[EAM (force field)] Fe2CoPd2 (space group I4mm): incompressibility = 180 GPa